Within r2SCAN+rVV10, the band of the rock of CH3 bonded to C (mixed with the C-C stretch of CH2 bonded to C and Si; C-C stretch of CH3 bonded to C; the higher in wavenumber of 2 such; one mode per cell) at the reacting site after the step Si-H* + Si(nPr)(OMe)3 → Si-Si(nPr)(OMe)2* + MeOH on hydrogen-terminated silicon (100)-(2×1) with one hydrogen atom at each end of every dimer (cell covering 1.2 square nanometres) (remark: the product may have lower forms) is found to have a band composition (share of the assigned motion) of 36 %.
Within r2SCAN+rVV10, the band of the umbrella of CH3 bonded to N (mixed with the antisymmetric deformation of CH3 bonded to Si; 2 modes per cell) at the reacting site after the step O-H* + SiMe2(NMe2)2 → O-SiMe2(NMe2)* + HNMe2 on α-cristobalite SiO$_2$(101) with a single-silanol density of 4.9 nm⁻² (cell covering 1.6 square nanometres) (remark: the product may have lower forms) is found to have a band composition (share of the assigned motion) of 79 %.
The band of the antisymmetric deformation of CH3 bonded to C (mixed with the umbrella of CH3 bonded to O; antisymmetric deformation of CH3 bonded to O; 5 modes per cell) at the reacting site after the step N-H* + Hf(MeCp)2Me(OMe) → N-Hf(MeCp)2(OMe)* + CH4 on β-Si$_3$N$_4$(0001) surface terminated with 6.0 NH$_2$ and 6.0 NH per nm² (cell covering 1.5 square nanometres) was studied in r2SCAN+rVV10 (remark: the product may have lower forms), where its band composition (share of the assigned motion) equals 53 %.